C11H12N4O8Zn2 (space group P-1, No. 2) | r2SCAN+rVV10 | ΔE_f -0.58 eV/atom
In1 Rh1 Tb4 (space group F-43m, No. 216) | r²SCAN | ΔE_f -0.64 eV/atom
F6 K1 Na2 Ti1 (space group P1, No. 1) | r2SCAN+U | ΔE_f -3.29 eV/atom
Ta2Ru3Zn (space group P4/mmm) | r²SCAN | ΔE_f -0.47 eV/atom
Ba2 Ge4 Ir4 Mg1 (space group Cmcm, No. 63) | r²SCAN | ΔE_f -0.68 eV/atom
La5Zn (space group C2/m) | r²SCAN | ΔE_f -0.11 eV/atom
Cu2 La1 Mg1 Zn1 (space group I-4m2, No. 119) | r²SCAN | ΔE_f -0.19 eV/atom
Au4 Zn5 (space group C2/m, No. 12) | r²SCAN | ΔE_f -0.19 eV/atom
C1 Eu2 F2 N2 (space group P-3m1, No. 164) | r²SCAN | ΔE_f -2.29 eV/atom
Ru6 Sc5 Ti1 (space group Cmmm, No. 65) | r²SCAN | ΔE_f -0.61 eV/atom
C1 Hf1 Zr1 (space group C2/m, No. 12) | r²SCAN | ΔE_f -0.72 eV/atom
In1 Sr3 (space group Immm, No. 71) | r²SCAN | ΔE_f -0.25 eV/atom
Ir1 Li2 Mg2 Ni1 Sn2 (space group P-4m2, No. 115) | r²SCAN | ΔE_f -0.41 eV/atom
In3UBr7 (space group P1) | r2SCAN+U | ΔE_f -1.13 eV/atom
potassium manganese trichloride (space group Pnma, No. 62) | r2SCAN+U | ΔE_f -1.91 eV/atom [measured: KMnCl3 (phase not stated): formation enthalpy = -223.4 kcal/mol (298 K, solution calorimetry)]
Al2 In1 Y8 (space group Immm, No. 71) | r²SCAN | ΔE_f -0.23 eV/atom